Sc$_{2}$Pd$_{2}$Sn (P4/mbm) by GGA-PBEsol => elastic constant C33 137.4 GPa, elastic constant C44 44.53 GPa, Poisson's ratio (Hill average) 0.350, longitudinal speed of sound in a polycrystal 4.667 km/s, transverse speed of sound in a polycrystal 2.239 km/s, elastic Debye temperature 283.6 K